Calculated properties

Compound & Symmetry & Case & Functional & Electron affinity [eV] \\
\hline
SrS$_{3}$ (100) & P$\bar{4}$2$_{1}$m & 10.0 Å slab & r2SCAN & 3.83 \\
CdZn3S3Se & Cm & (010) surface, 5.9 Å film & r2SCAN & 3.49 \\